Simulation summary

When Fe_{Zn} in Zn2Ge2AsP3 in C2 is calculated with r²SCAN with HSE06 band edges, the transition level above valence band (+1/0) is 0.16 eV, the transition level below conduction band (+1/0) is 1.64 eV, the transition level above valence band (0/-1) is 0.94 eV and the transition level below conduction band (0/-1) is 0.86 eV.

When the (100) facet of lanthanum chromium nitride (La2CrN4) in Pnma (outermost layer La, subsurface 2 N, N, Cr and LaN, from the bulk band edges) is calculated with HSE06, the electron affinity is 2.1 eV.

We ran r²SCAN with HSE06 band edges on Tm_{Te} in Zn2MoO4(TeO3) in P21 and found that its unpaired electrons outside 4f shells (charge +3) is 0.00, its unpaired electrons outside 4f shells (charge +2) is 1, its unpaired electrons outside 4f shells (charge +1) is 0.00, its unpaired electrons outside 4f shells (charge 0) is 1 and its unpaired electrons outside 4f shells (charge -1) is 0.00.

We ran r²SCAN with HSE06 band edges on V_{H} in BaCl2·H2O in Pnma (4c position, (x, y, z) = (0.08, 0.25, 0.66), growth chemical potentials minimizing the defect's E_form) and found that its formation energy with Fermi level in mid gap is 0.40 eV.

When the Ge_{Si}–Sc_{Si} center in 4H-SiC is calculated with HSE06, the transition level above valence band (0/-1) is 0.48 eV and the transition level below conduction band (0/-1) is 2.66 eV.

When the (001) surface of CsCoCl3·2H2O in Pcca (ending in 2 H over 2 Cl) is calculated with r²SCAN+U, the moment within spheres of topmost atoms (Co) is 2.61 μB.

We ran r²SCAN on Mo in dilute solid solution in V3GeN in Cmcm (remark: it replaces V; with a chemical potential of -0.57 eV for the replaced atom) and found that its heat of solution from its element is 0.34 eV.

We ran r²SCAN+rVV10 with HSE06 band edges on Mg_{Cu} in copper magnesium tin telluride (Cu2MgSnTe4) in I-42m (under the most favorable growth conditions for the defect) and found that its formation energy with Fermi level in mid gap is 0.48 eV.